Calculated properties

At the PBE0-D3(BJ)/SMD//B3LYP-D4 with no outer waters level, the aqueous conversion of [Sn(HO2)2(OH)2(H2O)2] (octahedral, singlet, ligand bound by 2 O, protonated at O ×2) to [Sn(HO2)2(OH)2(H2O)] (trigonal bipyramidal, singlet, ligand bound by 2 O, protonated at O ×2) (balanced by liquid water; ligand, in any protonation state: peroxide) (remark: not checked against measurements) shows a standard Gibbs energy change at 25 °C of 10.0 kJ/mol. At the r²SCAN+rVV10 level, O-deficient, Mg-doped monoclinic HfO2 (P21/c), 3.12% of cation sites holding Mg and 1.56% of O sites empty for charge neutrality (clamped to the polar phase's (111) plane at 0% biaxial strain, in its own lowest orientation, one quasi-random Hf31MgO63 cell) (remark: not checked against measurements; the monoclinic phase is strongly distorted) shows an energy relative to the polar Pca21 film of 44.1 meV per formula unit. At the r²SCAN+rVV10 level, one Au atom on suspended single-layer 1H-WS2 with two vertically aligned S vacancies, one per face (remark: not checked against measurements) shows a barrier to pass through the sheet from where it lands of 4.01 eV. According to HSE06 ΔSCF on r²SCAN geometries, the O atom (of those within 4 Å) whose 1s level changes most at an O vacancy holding one H (charge +1) in amorphous ternary oxide containing indium and zinc in a mole ratio of 1 to 3 (remark: not checked against measurements; a learned potential made the glass; some sites aren't minima in HSE06; some sites include a lasting rearrangement of the glass) has a scatter (1σ) of the core-level O 1s binding-energy shift (over 12 sites) of 0.37 eV. According to B2GP-PLYP-D3(BJ)//ωB97X-D3(BJ), the gas-phase ion-pair formation e⁻ + MoCp2F → MoCpF⁺ + Cp⁻ + e⁻ (remark: not checked against measurements) has a thermochemical threshold energy at 0 K of 8.41 eV. According to DD-r²SCAN, an oxygen divacancy in InGaZnO4 (indium gallium zinc oxide) in No. 10 (with its cations ordered, on the O site with 2 Ga + 2 Zn neighbours at a mean 1.99 Å and the O site with 2 Ga + 2 Zn neighbours at a mean 1.99 Å, net spin 1 μB at charge +1 and 0 μB at charge 0, in a metastable form at charge +1) (remark: one charge is never the lowest (negative U); such values missed their lab check) has an emission width at 0 K (hole capture at charge 0) of 0.41 eV. At the DFT-r2SCAN level, zinc blende Al0.67Sc0.33N doped with 4.17% Gd on the cation sites (stress-free, one quasi-random Al30Sc16Gd2N48 cell) (remark: not checked against measurements) shows a lattice constant a of 4.577 Å. At the RPBE level, the (130) twin interface in TiSi2 (C54 structure) (with a the shortest axis and c the longest) (remark: not checked against measurements) shows a grain boundary energy of 0.668 J/m². At the PBEsol ΔSCF on r²SCAN+rVV10 geometries level, a surface C atom (bonded to 3 H, and to O of the adsorbate; 1.3 Å below the adsorbate-free surface's top heavy atom) beside reacted RuO4 (turned into CH3O4Ru (with CH3 from the slab, on Si)) on α-cristobalite SiO2(101) with 2.4 OSiMe3 and 2.4 OH per nm² (coverage 0.61 per nm²) (remark: its lab check passed, but had no case like this; one of several forms of this termination; other products may be lower) shows a core-level C 1s binding energy (from the vacuum level of the adsorbate-free surface, calibrated to one measured line) of 291.09 eV. At the ωB97M-V//ωB97X-D3(BJ) level, gaseous Zr(NH2)3⁻ (anion of: triamidozirconium) shows a ground-state spin multiplicity of 1. At the transition-state theory on r²SCAN+rVV10 level, the etch step (*Si)SiH2(OH) + HF(g) + H2O(g) → *SiH + H2O(g) + SiH2F(OH)(g) (HF breaking the last Si-Si back bond, with H2O as the proton's relay) on mono-H-terminated Si(111), one H per top-layer Si (1.15 nm² cell) (remark: this method missed its lab check on barriers) shows a log10 of the rate constant of crossing the barrier in s⁻¹ (from the adsorbed state, 25 °C) of -10.0, a log10 of the rate constant of crossing the barrier in s⁻¹ (from the adsorbed state, 250 °C) of -1.1 and a log10 of the rate constant of crossing the barrier in s⁻¹ (from the adsorbed state, 600 °C) of 3.5. At the rev-vdW-DF2 level, the Co(0001) surface covered with Me-amd ligands (1.33 nm² cell, Me-amd: N,N'-dimethylacetamidinate) shows a work function (3.0 per nm²) of 2.73 eV, a mean Bader charge per adsorbate (3.0 per nm²) of -0.54 e, a work function (3.8 per nm²) of 2.68 eV and a mean Bader charge per adsorbate (3.8 per nm²) of -0.53 e. At the PBEsol ΔSCF on r²SCAN+rVV10 geometries level, a C atom (in C4CoO4; bonded to O and Co, and to Co of the surface) of reacted Co2(CO)8 (split into 2 × C4CoO4 (on Co and Si)) on bare CoSi2(111), ending in a Si-Co-Si trilayer (coverage 0.91 per nm²) (remark: its lab check passed, but had no case like this; other products may be lower) shows a core-level C 1s binding energy (from the Fermi level, calibrated to one measured line) of 285.87 eV. At the r²SCAN+rVV10 on rev-vdW-DF2 geometries level, an ordered monolayer of the phosphonic acid C12H24F3O3P (R-PO(OH)2 → RPO3H* + ½ H2, R = 12,12,12-trifluorododecyl) on pristine (110) facet of Mo (3.58 molecules per nm², 1 per cell) (remark: not checked against measurements) shows a reaction energy per molecule (from the uncoated surface and the gas, negative if favourable) of -3.89 eV and a work function of the uncoated surface of 4.76 eV. According to transition-state theory on r²SCAN+rVV10, one H2O molecule in porous organosilicate glass (SiCOH) with two methyl groups to three Si (modelled as Si27C18O45H54) (at one cell's bottleneck, centred 2.07 Å from the nearest atom of the undisturbed glass, closest contact H to O 1.98 Å) (remark: this method missed its lab check on average over such films; the glass is a bond-switching model; may hold only below about 10^5 Pa; uncertain by an order of magnitude or more; a real film may be far more permeable) has a log10 of the permeability in mol/(m s Pa) (that cell's, dilute gas, 25 °C) of -11.1. According to r²SCAN-D4/SMD//B3LYP-D4, the aqueous cleavage of the Si-Ge bond of SiH2(GeH3)-GeH3 (a cluster model of SiGe) by F⁻ with NH4⁺ (3 further explicit waters, etchant at 1 mol/L, its parts already together, direct path with no adduct) (remark: this method missed its lab check) has a Gibbs energy of the reactant complex relative to the separated reactants (25 °C) of 30.1 kJ/mol, a Gibbs energy of the first intermediate relative to the separated reactants (with the bond broken and a new group on the center, 25 °C) of 76.2 kJ/mol, a Gibbs energy of the second intermediate relative to the separated reactants (with the bond broken and a new group on the center, 25 °C) of 80.5 kJ/mol, a Gibbs energy of the third transition state relative to the separated reactants (H transfer, 25 °C) of 80.5 kJ/mol and a Gibbs energy of the product complex relative to the separated reactants (25 °C) of -3.8 kJ/mol.